DFT results

formula	symmetry	functional	remark	zone-center TO phonon frequency [cm^-1]	lab value
monoclinic Ga2S3	-	B3LYP	the highest polar mode's	394	Ga2S3 (γ, F-43m): zone-centre TO phonon = 9.45 THz (298 K, infrared reflectivity)
Ta3N5	Cmcm	PBE0	the highest polar mode's	870	-
layered LiCoO2	-	revPBE+D3	the highest polar mode's	533	-
rock salt LiH	-	optB86b-vdW	-	588	zone-centre TO phonon = 584 cm⁻¹ (table mostly at 300 K)
ZB InAs	-	LAK	-	206	zone-centre TO phonon = 6.57 THz (cubic)
β-Mg2Si	-	DFT-LDA	-	287	zone-centre TO phonon = 278 cm⁻¹ (infrared absorption maximum)
HgTe	F-43m	optB88-vdW	-	99.5	zone-centre TO phonon = 118 cm⁻¹ (300 K)
inverse spinel NiFe2O4	Imma	DFT (r2SCAN)	the highest polar mode's	664	-
zinc blende ZnS	-	r2SCAN0	-	279	zone-centre TO phonon = 274 cm⁻¹ (cubic, 300 K)
WOCl4	I4	revPBE+D3	D3 may have made this false; the highest polar mode's	801	-
rock salt EuTe	-	revPBE+D3	-	125	zone-centre TO phonon = 111.7 cm⁻¹ (2 K, IR measurements)
wolframite-type ZnWO4	-	HSEsol	the highest polar mode's	897	-
K4Nb6O17	Pna21	DFT (PBEsol)	the highest polar mode's	902	-
Sc3CrO6	R-3	BLYP	the highest polar mode's	592	-
rock-salt CaSe	Fm-3m	optB86b-vdW	-	183	zone-centre TO phonon = 168 cm⁻¹
beta-MnS	F-43m	BLYP	-	262	-
B2 CsCl	-	r2SCAN-L	-	96.6	zone-centre TO phonon = 100 cm⁻¹ (CsCl type, infrared absorption)
rhombohedral Sb2Te3	-	r2SCAN+D4	the highest polar mode's	156	-
Ba2CuTeO6	C2/m	DFT (PBEsol)	the highest polar mode's	654	-
rock salt BaO	Fm-3m	vdW-DF2	-	114	zone-centre TO phonon = 4.32 THz (rock salt, 300 K, inelastic neutron scattering)
zinc blende CuI	-	BEEF-vdW	-	107	zone-centre TO phonon = 127 cm⁻¹
rock-salt MgS	Fm-3m	rVV10	-	216	zone-centre TO phonon = 251 cm⁻¹ (NaCl type)
KPb2Cl5	P2_1/c	r2SCANh	it relaxed far from the starting structure; the highest polar mode's	217	-
spinel HgCr2S4	-	DFT-LDA	the highest polar mode's	372	-